[RPBE at r2SCAN's lattice] ordered Hf0.5Zr0.5O2 in Pc, Ta–H complex (Ta(Hf)–H(i)), polar orthorhombic phase, Hf and Zr in alternate (001) planes, charge 0, C1 symmetry: length of the defect's H-Ta bond = 1.798 Å